Computed values

rev-vdW-DF2//r2SCAN+rVV10 run on a-SiO2 (4.1 Si-CH3/nm²), etch step (*O)3Si(CH3) + HF(g) + NH3(g) → (*O)2SiF(CH3) + *OH + NH3(g) (HF breaking the Si-O back bond, with NH3 as the proton's relay), Si site with initial Si-O bond lengths of 1.62, 1.64 and 1.67 Å and Si-C of 1.85 Å, cleavage of the 1.62 Å bond, 1.45 nm² surface cell (remark: not checked against measurements; one patch of a glass that a learned potential made; one site of one small amorphous model) finished: co-adsorption energy of the two reactant molecules (negative if bound) = -1.08 eV, ΔE on going from isolated reactants to isolated products at the preferred site among those tested = -2.04 eV
r²SCAN run on InGaZnO4 quenched into the amorphous state at 3 K ps⁻¹, O atom (bonded to 2 In and 1 Zn; 3.13 Å from the defect) at an O vacancy holding one H (charge -1; as H on metal; the missing O was bonded to 3 Ga; nearest metals Ga at 1.9 Å, Ga at 2.4 Å, Ga at 2.5 Å, Ga at 2.7 Å and Zn at 3.4 Å) (remark: such values missed their lab check; a learned potential made the glass; it may ionize in a larger cell; metals trap two of the electrons, and in HSE06 such forms are almost never as stable as charge +1) finished: ¹⁷O C_Q = 6.59 MHz, quadrupolar asymmetry = 0.27